Calculated properties

- FeGe2TaO6 (Fm-3m): r2SCAN meta-GGA (remark: doubtful: it includes the strain energy of another functional's geometry) heat of formation -1.5 eV per atom
- monoclinic CsSrBr$_3$ (No. 8): PBEsol+SOC (remark: doubtful: it includes the strain energy of another functional's geometry) heat of formation -2.1 eV per atom
- orthorhombic Mg$_2$ZnO$_3$ (No. 71): WC (remark: doubtful: it includes the strain energy of another functional's geometry) heat of formation -2.4 eV per atom
- monoclinic ordered Hf$_{0.6}$Zr$_{0.4}$ (No. 12): DFT-LDA (remark: doubtful: it includes the strain energy of another functional's geometry) heat of formation 0.1 eV per atom
- In3Ga3Se4Te2 (Cm): revPBE+D3(BJ) (remark: doubtful: it includes the strain energy of another functional's geometry) heat of formation -0.4 eV per atom
- tetragonal Cs$_2$PdHgI$_6$ (No. 139): PET-OMat-S (machine-learned potential) heat of formation -0.9 eV per atom
- Hg2ZnCdTe4 (I-42m): PET-OMat-S (machine-learned potential) heat of formation -0.3 eV per atom
- monoclinic H$_2$YGaO$_4$ (No. 6): DFT-LDA heat of formation -2.4 eV per atom
- orthorhombic ordered Ge$_{0.5}$Si$_{0.5}$O$_2$ (No. 31): SevenNet-0+D3(BJ) (machine-learned potential) heat of formation -2.2 eV per atom
- rhombohedral ScIn$_3$O$_6$ (No. 146): DFT-LDA heat of formation -2.4 eV per atom
- monoclinic Cd$_2$SbPS$_6$ (No. 8), nanosheet, 1-layer: PBE+D3(BJ) heat of formation -0.3 eV per atom
- Ge2C3 (R3m): PET-OMat-S (machine-learned potential) (remark: doubtful: it includes the strain energy of another functional's geometry) heat of formation 0.8 eV per atom